Calculated properties

| Compound | Space group | measured | Functional | Result |
|---|---|---|---|---|
| CsRb3S2 | No. 26 | - | the Wannier-Mott model (on r2SCAN's masses and permittivity) | exciton binding energy in the hydrogenic Wannier model 0.320 eV; Wannier-Mott exciton radius 6.6 Å |
| Mg2CdAs2 | Pm | - | hybrid DFT (HSE06) | calculated VBM–CBM gap 0.5 eV |
| Nb2Pb15Se3 | No. 187 | - | DFT (r2SCAN) | formation energy per atom -0.2 eV/atom |
| cesium hexafluoroniobate | No. 216 | - | hybrid DFT (HSE06) | calculated min. direct gap 7.93 eV; ρ_calc 2.67 g/cm^3; ΔE vs. competing phases 37 meV atom⁻¹ |
| CaGa2As2 | R-3m | CaGa2As2 (trigonal): density = 4.793 g/cm³ (200 K, calculated from X-ray cell) | r2SCAN+rVV10 | ρ_calc 4.83 g/cm^3; ΔE vs. competing phases -22 meV atom⁻¹; cohesive energy (E_coh) 3.65 eV/atom |
| Mn2CoCuSb2 | P-4m2 | - | DFT (r2SCAN) | ρ_calc 7.55 g/cm^3; ΔE vs. competing phases 8 meV atom⁻¹; cohesive energy (E_coh) 3.53 eV/atom; DOS(EF) 0.32 per eV per atom |
| Li5GeN3 | No. 12 | - | DD-r2SCANH with spin-orbit coupling | DD-r²SCANH direct–fundamental gap difference Eg,dir − Eg 0.01 eV |
| Ag2ZnMnO4 | No. 10 | - | DFT (r2SCAN) | mean atomic volume 12 Å³ per atom |